1. Ti6RhAl2 (space group P-62m): r2SCAN ΔHf -0.4 eV atom⁻¹
2. Ir3Lu2Si5 (space group Ibam, orthorhombic): r2SCAN ΔHf -1.0 eV atom⁻¹
3. Ti5Sn2Sb (space group Pbam): r2SCAN ΔHf -0.4 eV atom⁻¹
4. ClPbS (space group C2/m, monoclinic): r2SCAN+rVV10 ΔHf -0.9 eV atom⁻¹
5. BiIn3Pt4Sr2 (space group P-4m2, tetragonal): r2SCAN ΔHf -0.7 eV atom⁻¹
6. C21H15NO3 (space group P-1, triclinic): r2SCAN+rVV10 ΔHf -0.1 eV atom⁻¹
7. C2H5NaO6P2Zn (space group P21/c, monoclinic): r2SCAN+rVV10 ΔHf -1.4 eV atom⁻¹
8. FMnPSr (space group P4/nmm, tetragonal): r2SCAN ΔHf -2.3 eV atom⁻¹